DFT results

* HgRhF$_6$ (space group No. 148): DFT-r2SCAN electron mass (in the ab plane) 27 m_e, electron mass (along c) 9.1 m_e